Within PBEsol on HSE06 geometries, a Ru-for-Ga substitution in GaN (charge -1, spin 2, about Cs symmetry, nucleus: Ga with 4 N at 1.90 to 1.97 Å, 3.16 Å from the atom with the most spin, mean of 2 alike) (remark: the ground state is unsure) is found to have a ⁶⁹Ga quadrupole coupling constant of -11.7 MHz and a site spin magnetisation (Voronoi-cell integration) of 0.014 electrons.